Calculated properties

According to DFT-r2SCAN, AlGaGe₂O₇ (Cc, no. 9) has an avg. distance from Al to its 5 NNs of 1.843 Å and an avg. distance from Ga to its 5 NNs of 1.923 Å.